{"formula": "Mg2PtSi", "sg": "#194", "case": "element: Pt", "xc": "r²SCAN, initial state alone", "mean initial-state estimate of the Pt 4f7/2 binding energy [eV]": 72.33, "range of the initial-state estimates of Pt 4f7/2 over the sites [eV]": 0.00}